When Pb2GaLa6 in Amm2 is calculated with GGA-PBEsol (remark: doubtful: it relaxed to a cell whose proportions differ from the given one's by over 8%), the electronic density of states near the Fermi level (within about 0.2 eV) is 0.969 states/eV per atom. When Ti2ZnSrN4 in P4mm is calculated with r2SCAN-L (remark: doubtful: the gap is so narrow that the bands may be inverted), the conduction-band effective mass is 0.46 m_e. When HgRb2F6 in Fm-3m (uniaxial strain ∥ [001]: +1.6%) is calculated with PET-OMat-S (machine-learned potential), the atomic volume is 20.0 A^3/atom. When Al11Ti5 in P4mm (uniaxial strain ∥ [110]: +1.2%) is calculated with r²SCAN, the average lateral strain is -0.221 %. We ran GGA-PBEsol on HFeOSe in Pm and found that its electronic density of states near the Fermi level (within about 0.2 eV) is 0.485 states/eV per atom and its maximum atom-resolved spin moment is 2.896 μB. We ran GGA-PBEsol on Zn3SeTe2 in C222 and found that its G_Hill is 30.44 GPa, its VRH Young's modulus is 78.30 GPa, its polycrystalline Poisson's ratio ν (Hill average) is 0.286, its v_L (polycrystal) is 4.022 km/s and its polycrystalline shear wave velocity is 2.201 km/s. When SnMgH6 in P312 is calculated with HSE, the atomic volume is 10.4 A^3/atom. We ran GGA-PBEsol on HfMn2Cu3 in P4/mmm (on the lattice of HfMn2Zn3) and found that its electronic density of states near the Fermi level (within about 0.4 eV) is 0.947 states/eV per atom and its maximum atom-resolved spin moment is 3.585 μB.